{"formula": "LaLuCu₂O₂Se₂", "sg": "P4mm", "case": "-2.4% uniaxial strain along [100]", "xc": "hybrid DFT (HSE06)", "computed direct gap E_g,dir [eV]": 2.113}
{"formula": "Cd₄Co", "sg": "I4/m", "case": "+2.25% biaxial strain in the (001) plane", "xc": "DFT (PBEsol)", "lowest optical phonon frequency at Γ (imaginary shown as negative) [cm^-1]": 38.21}
{"formula": "Au₂CdSnS₃Te", "sg": "Cm", "xc": "r²SCAN+SOC", "remark": "doubtful: it includes the strain energy of another functional's geometry", "formation enthalpy [eV per atom]": -0.26}
{"formula": "Hg2ZnSeTe2", "sg": "I-4m2", "xc": "Stillinger-Weber (force field)", "shear modulus (VRH average) [GPa]": 16.97, "VRH Young's modulus [GPa]": 45.53, "elastic stiffness coefficient c11 [GPa]": 73.80, "elastic stiffness coefficient c12 [GPa]": 31.61, "elastic stiffness coefficient c13 [GPa]": 38.74, "elastic stiffness coefficient c33 [GPa]": 65.40}
{"formula": "ZnZrTa", "sg": "Cmme", "xc": "DFT (PBEsol)", "lowest optical phonon frequency at Γ (imaginary shown as negative) [cm^-1]": 40.15}
{"formula": "YPd2ZnGa2", "sg": "P-3m1", "xc": "PET-OMat-S (machine-learned potential)", "formation enthalpy [eV per atom]": -0.68}
{"formula": "ZrTiVN₃", "sg": "Imm2", "xc": "DFT-LDA", "electronic density of states near the Fermi level (within about 0.2 eV) [states/eV per atom]": 0.555}
{"formula": "MgZnO2", "sg": "Pmn21", "case": "+1.6% biaxial strain in the (001) plane, other dimensions held", "experiment": "Mg0.5Zn0.5O (alloy): band gap = 4.5 eV (film)", "xc": "hybrid DFT (HSE06)", "computed VBM–CBM gap [eV]": 3.40}
{"formula": "Ti₂TaAl₃", "sg": "P2/m", "xc": "HSE12s+SOC", "atomic volume [A^3/atom]": 16.1}
{"formula": "MgNi₂AuN", "sg": "P4/mmm", "xc": "DFT (PBEsol)", "elastic stiffness coefficient c33 [GPa]": 248.5, "elastic stiffness coefficient c44 [GPa]": 45.96, "orientationally averaged unscreened plasma frequency [eV]": 3.760, "ab-plane unscreened plasma frequency [eV]": 3.580, "Drude plasma frequency for light polarized along c [eV]": 4.095, "⟨ρλ⟩ (orientational average) [10⁻¹⁶ Ω m²]": 11.53}
{"formula": "TiGa3N4", "sg": "Pm-3m", "xc": "PET-OMAD-S (machine-learned potential)", "transverse sound velocity v_t of the polycrystalline aggregate [km s⁻¹]": 4.673, "θ_D^el [K]": 728.5}
{"formula": "Y₃LuB₄", "sg": "Cm", "case": "-0.8% biaxial strain in the (001) plane", "xc": "DFT (r2SCAN)", "remark": "without LO-TO splitting", "highest optical phonon frequency at Γ [cm^-1]": 965}